Task: estimate the rev-vdW-DF2 result for Al(CH3)2_ad on the RhAl(110) facet terminated by both Al and Rh and already bearing CH3 at a surface density of 7.9 nm⁻² (1.01 nm² cell).
Answer: smallest bond length between Al of the adsorbate and Rh of the surface 2.49 Å, d(Al–C) in the adsorbate 2.00 Å and d(C–H) in the adsorbate 1.10 Å